Computed values

Formula & System & Method & net atomic charge of tantalum in the Hirshfeld scheme [e] & Hirshfeld charge on the terminal O atom bonded to the central Ta [e] & Total Hirshfeld charge of the OCH₃ ligand [e] & Hirshfeld spin population on the Ta atom & Hirshfeld spin population of the monatomic O ligand on the central Ta & Hirshfeld spin population on the methoxy ligand \\
\hline
gaseous TaO(OMe)⁺ & doublet, cation of: methoxooxotantalum & ωB97X-D3(BJ) & 1.19 & -0.28 & 0.09 & 1.01 & -0.01 & 0.00 \\